Calculated properties

## CoCuF<sub>6</sub> in R-3, Ni on the Co site (NiCo), 1 in 4
r²SCAN results
remark: doubtful
cell parameter a: 4.909 Å
cell parameter along the c axis: 13.12 Å
average nearest-neighbor distance at the 6-coordinate dopant site: 1.836 Å
volumetric strain based on volume per atom: -1.313 %

## MgGeP<sub>2</sub> in I-42d, Hf on the Mg site (HfMg), 1 in 8
r²SCAN results
cell parameter a: 5.761 Å
cell parameter along the c axis: 10.71 Å
average nearest-neighbor distance at the 4-coordinate dopant site: 2.515 Å
volumetric strain based on volume per atom: 0.767 %

## Mg<sub>3</sub>BN<sub>3</sub> in P4/mmm, Sc on the Mg site (ScMg) (4-fold site), 1 in 24
r²SCAN results
cell parameter a: 3.111 Å
cell parameter along the c axis: 7.741 Å
average nearest-neighbor distance at the 4-coordinate dopant site: 2.190 Å
volumetric strain based on volume per atom: 0.365 %

## BaRuCoO5 in C2/c
r²SCAN results
remark: doubtful
cell parameter a: 6.769 Å
b: 9.434 Å
cell parameter along the c axis: 7.364 Å
D<sub>calc</sub>: 5.740 g cm⁻³
nearest-neighbor distance averaged over all atoms: 1.958 Å
angle between the a and c axes of the conventional cell: 111.8 deg